AMSET (r²SCAN's bands fitted to HSE06's, with spin-orbit coupling) run on α-TeO2 (P41212), temperature: 300, bands: hse06, carriers: holes, doping: 19 finished: Seebeck coefficient calculated with AMSET at 300 K and a hole concentration of 10¹⁹ cm⁻³ = 465 μV/K